{"compound": "native molybdenum oxide, modeled as amorphous MoO3 with 4.1 OH groups per nm², compared with amorphous SiO2 with 4.1 OH groups per nm²", "system": "initial uptake of tricarbonyl(trimethylenemethane)ruthenium after the inhibitor (dimethylamino)trimethylsilane (100 Pa; a full layer wherever it stays), precursor at 10 Pa", "method": "transition-state theory on r2SCAN+rVV10 (no better than guessing on published processes)", "remark": "this method missed its lab check on sticking probabilities; first steps on ideal surfaces, not a film's selectivity; one patch of a glass that a learned potential made; the limits are for a further step that takes 1 s or no time; the reference surface relaxed to a lower form; the slab has a lower form; this approach missed its lab check on selectivity; uptake on SiO2 is rough; uptake on oxidised Mo is rough", "lower-bound log₁₀ uptake-rate ratio, oxidised Mo/SiO2, at 150 °C": 16.3, "log10 of the oxidized-Mo/SiO2 uptake rate ratio, upper limit, at 150 °C": 19.9}